Computed values

| Compound | Symmetry | Case | Functional | Remark | Result | measured |
|---|---|---|---|---|---|---|
| Ga2In5As2Sb5 | R3m | - | PET-OMat-S (machine-learned potential) | without LO-TO splitting | highest Γ-point phonon frequency 228 cm-1 | - |
| SrCaAg2F8 | I422 | - | PBEsol | - | enthalpy of formation -2.49 eV per atom | - |
| BaAgCl6 | R-3m | - | r²SCAN-L | doubtful: it includes the strain energy of another functional's geometry | enthalpy of formation -1.18 eV per atom | - |
| IrAu5 | C2/m | - | HSE06 | - | calculated energy gap 0.00 eV | - |
| α-RuI3 | R-3 | - | vdW-DF-cx | - | cell volume per atom 31.2 Å³ per atom | - |
| Fe7Co3 | P3m1 | - | PBEsol+DMFT | - | largest paramagnetic-state d-shell local moment at long times 1.580 μB; largest instantaneous d-shell moment m_inst 2.317 μB; quasiparticle mass enhancement 1/Z 2.980 | - |
| InGa5AsP5 | P3m1 | - | r2SCAN | - | hole eff. mass (directional harmonic avg.) 0.280 m_e | - |
| Ba2MnGa2O6 | R-3m | at a pressure of 5 GPa | MACE-MPA-0 (machine-learned potential) | - | cell volume per atom 15.3 Å³ per atom | - |
| CuPbF6 | P3 | - | SevenNet-0 (machine-learned potential) | doubtful: it relaxed to a cell whose proportions differ from the given one's by over 8% | cell volume per atom 16.1 Å³ per atom | - |
| Sr2CdGeN | P21/m | at the lattice parameters of Sr2ZnGeN | HSE12s | - | electronic DOS in a window of about ±0.2 eV centered on the Fermi energy 0.330 states/eV per atom | - |
| LuOBiS2 | P4/nmm | - | rev-vdW-DF2 | - | cell volume per atom 21.0 Å³ per atom | - |
| SnPt2SSe5 | P3m1 | +3% biaxial strain in the (0001) plane | HSE06+D3(BJ) | - | electronic DOS in a window of about ±0.2 eV centered on the Fermi energy 0.071 states/eV per atom | - |
| Pb3Sc2Cr2As2O5 | I4/mmm | - | r2SCAN | doubtful: it includes the strain energy of another functional's geometry | enthalpy of formation -1.67 eV per atom | - |
| Mn2Fe5Pt3 | P2/m | - | MACE-MPA-0 (machine-learned potential) | - | incompressibility 157 GPa | - |
| C4H5NO4S | P-1 | - | DD-RSH-CAM | - | calculated energy gap 6.86 eV | - |
| TaNb5P6 | Amm2 | -1% (100) biaxial strain | LDA | - | electronic DOS in a window of about ±0.4 eV centered on the Fermi energy 0.332 states/eV per atom; strain energy Es 2.866 meV atom⁻¹; average in-plane stress (σxx + σyy)/2 (tensile > 0) -3.123 GPa | - |
| Ta7Cr | I4/mmm | on the lattice of V7Cr | r²SCAN+rVV10 | - | electronic DOS in a window of about ±0.2 eV centered on the Fermi energy 0.822 states/eV per atom | - |
| LaFe2Zn2C | P4/mmm | - | r²SCAN+rVV10 | doubtful: the run may have ended in a false, metastable or unconverged electronic or spin state | net magnetic moment μ 0.68 Bohr magnetons per atom | - |
| SrFeSb2O6 | R3 | at the lattice parameters of CaFeSb2O6 | PBEsol | doubtful: the gap is so narrow that the bands may be crossed or inverted | calculated energy gap 0.05 eV | - |
| AgCd | Pm-3m | +2.25% (001) biaxial strain | r2SCAN | without LO-TO splitting | highest Γ-point phonon frequency 133 cm-1 | - |
| Cr4Mo | R-3m | - | PBEsol | without LO-TO splitting | highest Γ-point phonon frequency 306 cm-1 | - |
| Ca4ZnTe4S | Immm | - | PET-MAD-S 1.6 (machine-learned potential) | - | incompressibility 44 GPa | - |
| Sr4Ga6O12S | I-43m | - | PBEsol | - | calculated minimum direct band gap 2.582 eV | - |
| GaP | R-3m | - | PBEsol | - | calculated minimum direct band gap 1.148 eV | GaP (F-43m): smallest direct gap 2.88 eV (0 K) |